| crystal | space group | method | result |
|---|---|---|---|
| LaRh3PtB | P6/mmm | r2SCAN meta-GGA | imaginary dielectric function ε_2 (interband only) at 0.5 eV 70; imaginary dielectric function ε_2 (interband only) at 0.75 eV 47; imaginary dielectric function ε_2 (interband only) at 1 eV 35; imaginary dielectric function ε_2 (interband only) at 1.25 eV 28; imaginary dielectric function ε_2 (interband only) at 1.5 eV 24; imaginary dielectric function ε_2 (interband only) at 2 eV 24 |
| Rb2SnCl2F2 | I4/mmm | r2SCAN+rVV10 | conduction-band effective mass 0.65 m0 |
| HoPdZn | P-62m | r2SCAN meta-GGA | volume per atom 19.1 Å³ per atom |
| LaBi2O6 | P-31m | r2SCAN meta-GGA | density of states at the Fermi energy 0.41 per eV per atom |
| C10H10N4O | Cc | r2SCAN+rVV10 | E_form 0.00 eV/atom |
| SrZnPH | P4/nmm | r2SCAN meta-GGA | electron density-of-states effective mass 0.30 m0; effective density of states in the conduction band at 300 K 4.2e+18 cm^-3; energy distance from the lowest conduction band to the next 0.91 eV; m_h 0.89 m0; m_dh* 4.2 m0; effective density of states in the valence band at 300 K 2.2e+20 cm^-3 |
| Ba2NiPoO6 | C2/m | r2SCAN+U | conduction-band effective mass 0.61 m0 |
| Pd2Ag4Au3 | C2/m | r2SCAN meta-GGA | Pd-4d N(E_F) per eV per Pd atom 0.27; Ag-4d N(E_F) per eV per Ag atom 0.048; Au-5d N(E_F) per eV per Au atom 0.072 |
| Na2LaCeF8 | I-4m2 | r2SCAN+U | convex hull distance ΔE_hull 27 meV per atom; density 4.44 g/cm^3 |
| BaSrCuGe2Si | Fmmm | r2SCAN meta-GGA | shortest Cu–Si distance 2.29 angstrom; shortest Cu–Ge distance 2.42 angstrom; shortest Sr–Ge distance 3.38 angstrom; shortest Ba–Si distance 3.45 angstrom |
| ScMg4Zn7 | P3m1 | r2SCAN meta-GGA | resistivity × MFP, worst axis 19.5 ×10⁻¹⁶ Ω m² |
| LaSbOTe2 | P4/nmm | r2SCAN+rVV10 | λ_dip (reflectance) 410 nm; reflectance at the dip minimum 35 % |
| AcHfIrO6 | P312 | r2SCAN meta-GGA | spacing between the uppermost valence band and the next one of like spin 0.30 eV |
| KYGeSe4 | P21 | HSE06 hybrid DFT | theoretical direct band gap 2.59 eV; theoretical band gap including spin-orbit coupling 2.51 eV |
| TlLaMgBr6 | P-31c | r2SCAN+rVV10 | asymmetry parameter η of the Mg EFG tensor 0.00; unsigned quadrupole coupling constant (QCC) of Mg 0.666 MHz; position of the highest-frequency peak in the magnesium NQR spectrum 0.200 MHz; zz component of the Br electric-field-gradient tensor in its principal axis system -9.55 ×10²¹ V/m²; asymmetry parameter η of the Br EFG tensor 0.62; unsigned quadrupole coupling constant (QCC) of Br 71.3 MHz |
| Ba12SrCa3Ru8O36 | P-3m1 | HSE06 hybrid DFT | theoretical energy band gap 2.68 eV |
| K2NpPuTe4 | P2/m | r2SCAN+rVV10 | net magnetic moment μ 1.12 μ_B/atom |
| Sc3Cu2Zn | P-3m1 | r2SCAN meta-GGA | E_form -0.31 eV/atom |
| La2Pd4Pt2Ge | I4/mmm | r2SCAN meta-GGA | absorption cross section per particle volume (C_abs/V) for a small sphere immersed in water, 400 to 700 nm 16 μm²/μm³; absorption cross section per particle volume (C_abs/V) for a small sphere immersed in water, 700 to 1350 nm 5.4 μm²/μm³ |
| NbMo3 | P4/mmm | r2SCAN meta-GGA | average QTAIM charge of Nb 0.66 e; average QTAIM charge of Mo -0.22 e |
| C4H6CdClN2O4P | P-1 | r2SCAN+rVV10 | 44 component of the elastic stiffness tensor in Voigt notation 11.6 GPa; 55 component of the elastic stiffness tensor in Voigt notation 8.9 GPa; 66 component of the elastic stiffness tensor in Voigt notation 20.1 GPa; 14 component of the elastic stiffness tensor in Voigt notation -4.1 GPa; 15 component of the elastic stiffness tensor in Voigt notation 10.4 GPa; 16 component of the elastic stiffness tensor in Voigt notation -10.6 GPa |
| Fr4TlCl5 | I4 | r2SCAN+rVV10 | m_e* in the ab plane 8.9 m0; m_e* along c 0.36 m0 |
| Sc4Ru2RhGa | R-3m | r2SCAN meta-GGA | shortest Sc–Rh distance 2.74 angstrom; shortest Sc–Ru distance 2.76 angstrom; shortest Sc–Ga distance 2.82 angstrom |
| Nb4BTe5 | C2/m | r2SCAN meta-GGA | volume per atom 23.1 Å³ per atom |
| LiAgSn2Se4 | Fmm2 | HSE06 hybrid DFT | theoretical energy band gap 0.00 eV |
| Rb6ZnCl8 | R-3 | r2SCAN+rVV10 | ΔE(VB1–VB2) 0.00 eV |
| BaSnS2 | Pmn21 | r2SCAN+rVV10 | zz component of the Ba electric-field-gradient tensor in its principal axis system 9.29 ×10²¹ V/m²; asymmetry parameter η of the Ba EFG tensor 0.88; unsigned quadrupole coupling constant (QCC) of Ba 53.0 MHz; position of the highest-frequency peak in the barium NQR spectrum 29.8 MHz; zz component of the Sn electric-field-gradient tensor in its principal axis system -7.09 ×10²¹ V/m²; asymmetry parameter η of the Sn EFG tensor 0.76 |
| RbAuF6 | R-3 | r2SCAN meta-GGA | volume per atom 15.8 Å³ per atom |
| Rb3Ca2UO6 | C2/m | r2SCAN+U shifted to the HSE06 gap | energy at which direct absorption first reaches 1 per micrometre 4.12 eV; theoretical blueshift of the absorption onset from the bandgap 0.17 eV; energy at which direct absorption first reaches 10 per micrometre 5.73 eV; optical absorption coefficient for vertical transitions at a wavelength of 589 nm 0.00 per μm; ideal solar conversion efficiency of a 0.5 micron thick PV cell without phonon-assisted absorption 0.0 % |
| LaTiPt2Al | I-4m2 | r2SCAN meta-GGA | absorption cross section per particle volume (C_abs/V) for a small sphere immersed in water, 400 to 700 nm 18 μm²/μm³; absorption cross section per particle volume (C_abs/V) for a small sphere immersed in water, 700 to 1350 nm 6.0 μm²/μm³ |
| Rb2TaTe3 | P-1 | r2SCAN+rVV10 | modulus of rigidity (G) 6.5 GPa; Young's modulus E 16.8 GPa; Poisson's ratio σ 0.30; density 4.91 g/cm^3; inverse volume compressibility 13.6 GPa; universal anisotropic index 2.7 |
| Zr3Ni2IrZn3 | P-62m | r2SCAN meta-GGA | absorption cross section per particle volume (C_abs/V) for a small sphere immersed in water, 400 to 700 nm 12 μm²/μm³; absorption cross section per particle volume (C_abs/V) for a small sphere immersed in water, 700 to 1350 nm 7.3 μm²/μm³ |